At the LAK level, a neutral Te antisite on the Sb site (next to 2 Se and 4 Te) in a sheet of Sb2SeTe2 (20 atoms per supercell) (remark: doubtful) shows a work function φ of 4.5 eV.

At the r2SCAN+SOC level, BaNbRhAs2(100) (I-4m2, #119) (film thickness 6.1 Å) shows a work function φ of 3.4 eV.

At the r2SCAN+rVV10 level, the (101) surface of Hf5Ru4Co (P4/mmm) (9.4 Å film) shows a work function φ of 3.7 eV.

At the HSE06 hybrid DFT level, CoPt4Cu5(001) (P-1, #2) (film thickness 11.3 Å) shows a work function φ of 5.0 eV.

According to MS0, SrNi4Ga2(101) (I4/mcm, #140) (film thickness 13.1 Å) has a work function φ of 3.3 eV.

At the PBEsol+D3 level, the (100) surface of Sn2Ge3C (Imm2) (9.7 Å film) shows a work function φ of 4.4 eV.

According to r2SCAN meta-GGA, HfCuSiAs(100) (P4/nmm, #129) (film thickness 7.2 Å) has a work function φ of 4.6 eV.

At the HSE06 hybrid DFT level, TiTaSn(001) (I4/mmm, #139) (film thickness 14.6 Å) shows a work function φ of 4.1 eV.

According to GGA-PBEsol, the (110) surface of NbPdSi (Pnma) (8.1 Å film) has a work function φ of 4.2 eV.

According to HSE06 hybrid DFT, ZrNi5Al4(110) (P4/mmm, #123) (film thickness 6.1 Å) has a work function φ of 4.4 eV.

According to r2SCAN meta-GGA, Co4PdNi(110) (Amm2, #38) (film thickness 6.4 Å) has a work function φ of 4.6 eV.

According to HSE12, a slab cut parallel to the (110) plane of TaMn (about 13 Å thick, with iron in place of the outermost manganese) has a work function φ of 4.9 eV.

At the HSE06 hybrid DFT level, Al4Si(100) (I4/m, #87) (film thickness 12.5 Å) shows a work function φ of 4.2 eV.

According to r2SCAN meta-GGA, LaCoAl(010) (C2/m, #12) (film thickness 8.9 Å) has a work function φ of 3.5 eV.

At the r2SCAN meta-GGA level, CuGe2P3(010) (Cc, #9) (film thickness 5.7 Å) (remark: doubtful) shows a work function φ of 5.2 eV.

At the r2SCAN meta-GGA level, V5MnFe4(110) (P4/mmm, #123) (film thickness 4.0 Å) (remark: doubtful) shows a work function φ of 4.4 eV.

At the HSE06 hybrid DFT level, HfTiN2(11-20) (R-3m, #166) (film thickness 6.2 Å) shows a work function φ of 3.0 eV.

According to HSE12s, HfPdCuSi2(100) (I-4m2, #119) (film thickness 5.6 Å) has a work function φ of 4.6 eV.

At the r2SCAN+SOC level, V4Pt5Au(110) (P4/mmm, #123) (film thickness 5.7 Å) shows a work function φ of 4.9 eV.

At the r2SCAN meta-GGA level, the (10-11) surface of Pd3Te4 (R-3m) (3.5 Å film) (remark: doubtful) shows a work function φ of 5.0 eV.

According to rMS-RPBEl, a (010) film of La6AgIn5 (about 8 Å thick ({110} on the underlying cubic axes), with Sn for the outermost In) has a work function φ of 3.2 eV.

At the r2SCAN+rVV10 level, Ba2NiCu(11-20) (R3m, #160) (film thickness 8.6 Å) shows a work function φ of 2.5 eV.

According to GGA-PBEsol, TaRhCoZn(100) (I-4m2, #119) (film thickness 4.0 Å) has a work function φ of 4.8 eV.

According to HISS, La4As2TeS(110) (Imma, #74) (film thickness 12.2 Å) has a work function φ of 2.6 eV.